DFT results

- RuSn₂ (space group I4/mcm, No. 140), 300 K: r²SCAN (remark: metallic, and in good metals electrons carry most of the heat; the lattice part leaves out scattering by electrons, so may be too high) electronic thermal conductivity by Wiedemann Franz at 300 K 38 W/(m K), lattice thermal conductivity (a) 2.6 W/(m K), lattice thermal conductivity (b) 2.6 W/(m K), lattice thermal conductivity (c) 2.4 W/(m K)
- PbAl(OH)2F3 (space group P-1), at 300 K: r2SCAN+rVV10 lattice thermal conductivity 2.7 W/(m K), isotopically pure lattice thermal conductivity 2.7 W/(m K), lattice thermal conductivity in 100 nm grains 2.0 W/(m K), lattice thermal diffusivity 1.1 mm²/s, isochoric heat capacity 2.55 MJ/(m³ K), heat capacity weighted anharmonic linewidth percent of frequency 3.6